First-principles data

[DFT (PBEsol)] CdZn3SeTeS2 (space group Pmm2, No. 25): lowest zone-center optical phonon frequency (negative if imaginary) = 46.53 cm-1
[WC] Mn3HgS2Se2 (space group R3m, No. 160) (remark: not the ground state): density of states within about 0.2 eV of the Fermi energy = 0.216 states/eV per atom, spin polarization near the Fermi level = -67.25 %, maximum site-projected spin moment = 4.372 Bohr magnetons
[r2SCAN+SOC] LaMoN3 (space group Pmc21, No. 26), ε_[010] = -0.8%, uniaxial: calculated direct band gap = 1.609 eV
[DFT (PBEsol)] Ag2TlBiCl6 (space group R3): volume per atom = 27 Å3/atom
[WC] SnSiO4 (space group Cmmm): calculated band gap = 1.9 eV
[MACE-MPA-0 (machine-learned potential)] Ti3ReNi2 (space group P4/mmm, No. 123): bulk elastic modulus = 152 GPa
[HISS] Y2Cu2Sn (space group P2/m, No. 10): volume per atom = 21 Å3/atom
[PET-MAD-S 1.6 (machine-learned potential)] Sr2Au (space group I4/mcm, No. 140): C44 = 5.82 GPa, Poisson's ratio ν_H in the Hill approximation = 0.325, polycrystalline P-wave velocity = 2.622 km/s, isotropic aggregate V_S = 1.335 km/s, elastic-constant Debye temperature T_D = 135.0 K
[DFT (PBEsol)] SrCo2Pb2 (space group I4/mmm, No. 139): bulk elastic modulus = 69 GPa
[hybrid DFT (HSE06)] ordered Rb0.5Li0.5Br (space group R-3m, No. 166): calculated band gap = 5.3 eV
[DFT (PBEsol)] Lu3Sb2S (space group P-3m1): volume per atom = 24 Å3/atom
[evGW+BSE] Li2YScI8 (space group C2/m, No. 12): exciton binding energy (lowest direct state) = 0.874 eV, first bright exciton energy E_X = 4.075 eV, n at 589 nm including e–h interaction = 1.987
[rVV10] H2AlI5 (space group P1, No. 1): volume per atom = 34 Å3/atom
[GW (G0W0@PBE)] ordered AlAs0.8Sb0.2 (space group R3m, No. 160): calculated direct band gap = 1.740 eV
[r2SCAN+rVV10] PdNiSi (space group P4/nmm, No. 129), fixed PdNiGe cell: calculated band gap = 0.0 eV
[DFT (PBEsol)] In5AlSb6 (space group Pmm2, No. 25): enthalpy of formation = -0.1 eV/atom
[DFT-LDA] GaBiSe4 (space group Cmmm): volume per atom = 26 Å3/atom
[PBEsol+D3(BJ)] Sn3S2Se4 (space group P3m1), -1% uniaxial strain along [0001]: calculated direct band gap = 0.999 eV
[hybrid DFT (HSE06)] Ba2TiSnS6 (space group R-3): ω_max(Γ) of the simulation cell = 387.1 cm-1
[r2SCAN+rVV10] MnIn (space group P4/mmm, No. 123): density of states within about 0.4 eV of the Fermi energy = 0.596 states/eV per atom, spin polarization near the Fermi level = -44.06 %, maximum site-projected spin moment = 3.906 Bohr magnetons
[DFT (r2SCAN)] Nb2AuC (space group R-3m): 300 K lattice-scattering resistivity in the basal plane = 25.71 uOhm cm, phonon-limited resistivity along the c axis at 300 K = 40.85 uOhm cm, electron-phonon coupling parameter = 0.689, conduction-electron mean free path at 300 K = 4.243 nm
[DD-RSH-CAM] CaZn3SeTe3 (space group R3m, No. 160), pressurized to 4 GPa: calculated direct band gap = 3.050 eV
[HSE12s] BP (space group P63/mmc, No. 194), pressurized to 2 GPa: density of states within about 0.2 eV of the Fermi energy = 0.201 states/eV per atom, Fermi-surface average of v_F = 12.16 10⁵ m/s
[r2SCAN+SOC] Zr4SiGe7 (space group Cm): volume per atom = 18 Å3/atom
[DFT (r2SCAN)] α-VIr (space group Cmmm), -1% uniaxial strain along [100]: d_max from Ir to its first coordination shell = 2.938 Å, mean transverse strain ε_trans = 0.338 %
[hybrid DFT (HSE06)] B3P2Sb (space group P-4m2, No. 115): volume per atom = 14 Å3/atom
[MACE-MPA-0 (machine-learned potential)] CaAgGa2Ge (space group I4mm): enthalpy of formation = -0.4 eV/atom
[DFT (PBEsol)] ScRhCu2 (space group P4/mmm, No. 123): density of states within about 0.2 eV of the Fermi energy = 0.187 states/eV per atom, shear modulus (VRH average) = 64.99 GPa, Young's modulus E in the Hill approximation = 171.2 GPa, C11 = 223.1 GPa, C12 = 117.7 GPa, C13 = 128.2 GPa
[DFT (PBEsol)] HgAl2Se2Te2 (space group C2): shear modulus (VRH average) = 18.51 GPa, Young's modulus E in the Hill approximation = 46.86 GPa, Poisson's ratio ν_H in the Hill approximation = 0.266, polycrystalline P-wave velocity = 3.234 km/s, isotropic aggregate V_S = 1.825 km/s
[hybrid DFT (HSE06)] ordered Sc0.5Ga0.5N (space group P2/m, No. 10), -1.2% biaxial strain parallel to (100): volume per atom = 10 Å3/atom
[DFT (r2SCAN)] 27R-SiC: lowest zone-center optical phonon frequency (negative if imaginary) = 103.4 cm-1, orientationally averaged electronic relative permittivity ε_r,∞ = 6.616, zero-frequency electronic refractive index (directional average) = 2.572, refractive index difference n_e − n_o = 0.046 [experiment: SiC (hexagonal (synthetic moissanite), P63mc): size of the birefringence = 0.043 (single crystal, at 589 nm); SiC (phase not stated): electronic permittivity = 6.7 (table mostly at 300 K), refractive index = 2.65 (visible)]
[DFT-LDA] In4Ga2AlAsSb6 (space group Cm) (remark: doubtful: it includes the strain energy of another functional's geometry): enthalpy of formation = -0.1 eV/atom